tetragonal GeGaSbS₄ (space group I-4m2) | PET-OMAD-S (machine-learned potential) | formation energy -0.3 eV atom⁻¹
rhombohedral Pb₄SeTe₃ (space group R-3m), -1.2% biaxial strain in the (0001) plane | DFT (LDA) | calculated Eg (direct) 0.399 eV
triclinic potassium cobalt oxide K₄Co₃O₅ (space group P-1) | PBE+U | formation energy -1.4 eV atom⁻¹
orthorhombic Ti-Mo-Al compound Ti₃MoAl₈ (space group Imm2), +1.5% biaxial strain in the (001) plane | DFT-r2SCAN | density of states within about 0.4 eV of the Fermi energy 0.534 states/eV per atom | strain energy per atom 4.706 meV per atom | mean in-plane stress σ∥ (positive = tensile) 3.319 GPa
monoclinic hafnium niobium titanium oxide HfNbTi₂O₈ (space group Cm), +1.5% biaxial strain in the (001) plane | DFT-r2SCAN | strain energy per atom 5.813 meV per atom | mean in-plane stress σ∥ (positive = tensile) 5.012 GPa
orthorhombic Hg₃Cd₂Se₂Te₃ (space group Imm2), +3% biaxial strain in the (001) plane | DFT-PBEsol | cell parameter a 4.644 Å | unit cell dimension b 4.644 Å | cell parameter along the c axis 30.14 Å | crystal density 6.984 g/cm³ | mean NN distance 2.744 Å | distance from selenium to the closest atom in its first coordination shell 2.686 Å
orthorhombic tungsten molybdenum oxide W₂MoO₉ (space group Cmmm), -1.5% uniaxial strain along [010] | HSE06@PBE | calculated VBM–CBM gap 1.9 eV
tetragonal strontium tin titanium oxide Sr₂SnTiO₆ (space group I4/m) | DFT-r2SCAN (remark: doubtful: it includes the strain energy of another functional's geometry) | formation energy -3.0 eV atom⁻¹
LiBiWO6 (space group Imma) | r2SCAN+rVV10 | hole eff. mass (directional harmonic avg.) 5.345 m₀
monoclinic mercury manganese sulfide HgMnS₂ (space group Cm), -0.8% biaxial strain in the (001) plane | MACE-MPA-0 (machine-learned potential) | average volume per atom 24 Å^3/atom
lead monoxide, two-dimensional (2D) nanosheet | DFT-PBE | CBM depth below vacuum 1.7 eV
cubic calcium titanium oxide Ca₆TiO₈ (space group Fm-3m) | SevenNet-0 (machine-learned potential) | longitudinal sound speed in the polycrystalline material 7.560 km/s | polycrystalline transverse sound velocity 4.374 km/s | Debye temperature ΘD from the average sound velocity 595.2 K
K4PtNiH4 (space group P4/mmm), -3% uniaxial strain along [110], other dimensions held | B3LYP | calculated VBM–CBM gap 1.2 eV
Cs2ThF6 (space group P-62m) | DFT-PBEsol | average volume per atom 19 Å^3/atom
cubic Al₆Mg₄O₁₂S (space group I-43m) | DFT-PBE | electron effective mass m* 0.39 m₀
cubic sodium lithium chloride Na₃LiCl₄ (space group P-43m) | PET-OMAD-S (machine-learned potential) | minimum optical phonon frequency ω_min at the Γ point (imaginary modes negative) 54.39 1/cm
orthorhombic VCaSi₂O₇ (space group Cmcm) | DFT-r2SCAN | net spin moment 0.1 μB/atom
monoclinic GaYInScN₄ (space group P2/m), +1.6% uniaxial strain along [100] | DFT-PBEsol | cell parameter a 5.735 Å | unit cell dimension b 3.195 Å | cell parameter along the c axis 5.670 Å | crystal density 6.385 g/cm³ | mean NN distance 2.210 Å | distance from indium to the closest atom in its first coordination shell 2.246 Å
orthorhombic indium gallium aluminum arsenide InGa₃AlAs₅ (space group Imm2), on the lattice of InGa3AlSb5 | DFT-PBEsol | calculated VBM–CBM gap 0.0 eV
trigonal indium gallium aluminum nitride InGa₂Al₃N₆ (space group P3m1) | PET-OMAD-S (machine-learned potential) | formation energy -0.9 eV atom⁻¹
orthorhombic palladium nickel germanide PdNiGe₂ (space group Pmn2₁), -0.5% uniaxial strain along [001] | DFT-r2SCAN | density of states within about 0.2 eV of the Fermi energy 0.299 states/eV per atom | strain energy per atom 0.153 meV per atom | uniaxial stress (tension positive) -0.564 GPa
WMo3S8 (space group Imm2) | optB88-vdW (remark: doubtful) | electron effective mass m* 0.68 m₀
cubic Li-Pd-In compound Li₂PdIn (space group F-43m) | DFT-PBEsol | density of states within about 0.2 eV of the Fermi energy 0.367 states/eV per atom | Fermi-surface average of vF 8.927 10⁵ m/s
Janus SnSSe (space group P3m1), -1.6% biaxial strain in the (0001) plane | PBE+D3(BJ) | strain energy per atom 5.257 meV per atom | mean in-plane stress σ∥ (positive = tensile) -2.222 GPa
zinc-blende GaP (space group F-43m) | PBEsol+SOC | calculated VBM–CBM gap 1.5 eV [lab value: band gap 2.26 eV (cubic, 300 K)]
monoclinic Y₂GeSiO₇ (space group C2/m) | PET-OMAD-S (machine-learned potential) | average volume per atom 13 Å^3/atom
tetragonal Hf-Al compound HfAl (space group P4/mmm) | DFT-r2SCAN (remark: doubtful: it includes the strain energy of another functional's geometry) | ΔE vs. P-6m2 order -190.9 meV per atom
C15 MgZn2 (space group Fd-3m) | rVV10 | density of states within about 0.2 eV of the Fermi energy 0.259 states/eV per atom
Sn₂SiGeSe₈, two-dimensional (2D) nanosheet, +4.8% biaxial strain in its plane | PW91 | strain energy per atom 43.41 meV per atom | avg. in-plane σ2D (tension > 0) 3.278 N/m
CuI (space group P3m1) | GLLB-SC | hole eff. mass (directional harmonic avg.) 0.596 m₀ [lab value: CuI (F-43m): hole mass 1.4 m_e (from emission band temperature shift, exciton-electron collision emission)]
KSnAsCl2 (space group P-6m2) | PET-OMat-S (machine-learned potential) | formation energy -1.0 eV atom⁻¹
PbTe, sheet | DFT-HSE06 | valence band maximum below the vacuum level 5.3 eV